Calculated properties

| Formula | Symmetry | Case | Theory | Remark | Calculated smallest direct gap [eV] |
|---|---|---|---|---|---|
| β-RbSiH$_3$ | - | - | SCAN0 | - | 3.969 |
| monoclinic Cd$_2$Cs$_2$BrCl$_5$ | Cm, no. 8 | - | hybrid DFT (HSE06) | - | 4.351 |
| InGaSe2 | P3m1 | at 1.5 GPa | PBEsol+D3(BJ) | - | 0.465 |
| cubic PdFr$_2$H$_6$ | Fm$\bar{3}$m, no. 225 | at p = 1 GPa | RS-DDH | - | 5.649 |
| Ge2N2O | Imm2 | +1.6% biaxial strain in the (001) plane, other dimensions held | DFT (r2SCAN) | - | 3.167 |
| CsRbSr2Bi2 | P4mm | - | LC-ωPBE | - | 5.448 |
| monoclinic Rb4H4TeSSe2 | Cm | constrained to the Cs4H4TeSSe2 lattice | hybrid DFT (HSE06) | - | 3.369 |
| monoclinic GeIBr$_2$ | C2/m, no. 12 | at p = 2 GPa | r2SCAN+D3(BJ) | - | 2.485 |
| KNaSe | P4/nmm | - | GAM | - | 1.828 |
| trigonal Cd$_2$MgO$_3$ | P$\bar{3}$m1, no. 164 | - | hybrid DFT (HSE06) | - | 2.071 |
| YInS2 | R-3m | - | optB88-vdW | - | 2.082 |
| rhombohedral In$_2$YCsBr$_6$ | R3, no. 146 | - | hybrid DFT (HSE06) | doubtful: two programs disagree under PBEsol | 4.083 |